Computed values

Compound	Symmetry	System	observed	Theory	Electron affinity (EA) [eV]
HfO2	Pbca	(001) surface, 5.0 Å film	HfO2 (phase not stated): electron affinity = 2.5 eV	HSE06@PBE	3.49